When the neutral germanium vacancy (site 1 of 2) in GeNO2 (space group Pm) (32-atom cell, μi = μi(pure element)) is calculated with r2SCAN+D3(BJ) (remark: doubtful: the cell isn't fully relaxed), the E_f is 11.50 eV.

We ran PET-OMAD-S (machine-learned potential) on neutral gold on the indium site in Au2InZn2 (space group P4/mbm) (30-atom cell, μi = μi(pure element)) and found that its E_f is -0.13 eV.

We ran r2SCAN on an indium-on-vanadium substitution (site 3 of 3) in S8V5 (space group C2/m) (1 of 10 replaced) (remark: doubtful: the cells may be in different spin or electronic states, so their differences needn't come from the stated change) and found that its near-Fermi-level density of states (DOS, window half-width ≈ 0.4 eV) is 0.378 states/eV per atom.

We ran HSE12s on the (001) surface plane of CrF6La (space group Fm-3m) (4.2 Å slab) and found that its net magnetic moment μ is 0.38 μB per atom.

We ran HSE12s on the (001) surface plane of Br3CsZn (space group C2/m) (11.6 Å slab) and found that its valence band maximum below the vacuum level is 7.39 eV.

We ran EAM (force field) on ordered Zr0.5Ti0.5Fe (space group P4/mmm) and found that its c44 is 88.08 GPa, its Poisson's ratio (Voigt–Reuss–Hill average) is 0.327, its polycrystalline longitudinal sound velocity is 5.504 km/s, its polycrystalline shear wave velocity is 2.792 km/s and its θD from elastic constants is 379.7 K.

We ran LDA on the neutral selenium vacancy (site 3 of 3) in Se3TaTeW (space group P-6m2) (36-atom supercell) and found that its near-Fermi-level density of states (DOS, window half-width ≈ 0.4 eV) is 0.494 states/eV per atom.

When Br3RbV (space group P63/mmc) is calculated with r2SCAN, the theoretical band gap is 1.63 eV.

We ran HSE06 on a neutral O interstitial in NaAuSe2 (space group P21/c) (32-atom cell, from the pure elements) (remark: doubtful: it includes the strain energy of another functional's geometry) and found that its E_f is -0.58 eV.

We ran PBEsol on a copper-on-iron substitution in FeSi2 (space group P4/mmm) (1 of 8 replaced) and found that its near-Fermi-level density of states (DOS, window half-width ≈ 0.4 eV) is 0.400 states/eV per atom, its spin polarization P close to the Fermi level is 8.01 %, its total spin moment ms of the cell is 0.781 Bohr magnetons and its maximum atom-resolved spin moment is 0.147 Bohr magnetons.

When Sc3Pt4In (space group R-3m) is calculated with r2SCAN+SOC, the near-Fermi-level density of states (DOS, window half-width ≈ 0.2 eV) is 0.471 states/eV per atom.

When neutral niobium on the aluminum site in AlNbPd2 (space group P4/mmm) (32-atom supercell) is calculated with PBEsol, the near-Fermi-level density of states (DOS, window half-width ≈ 0.4 eV) is 0.685 states/eV per atom.

We ran r2SCAN on a neutral Ni vacancy (next to 4 Fe and 8 Pt) in Fe2Pt4Ni3 (space group C2/m) (36-atom cell) and found that its average outward movement of the atoms coordinating the defect site is -0.021 Å and its largest host-atom relaxation distance is 0.048 Å.

We ran MACE-MPA-0 (machine-learned potential) on Pd substituting for Ni in W2RuNi (space group P4/mmm) (1 in 8) and found that its substitutional energy is 0.20 eV.

We ran optPBE-vdW on a nanosheet of NiO2 (space group P63mc) (N = 4 layers) and found that its cleaving energy is 0.39 J/m^2.

When the (100) surface plane of Cl6HgMnRb2 (space group Fm-3m) (10.8 Å slab) is calculated with HISS (remark: not the ground state), the valence band maximum below the vacuum level is 7.13 eV.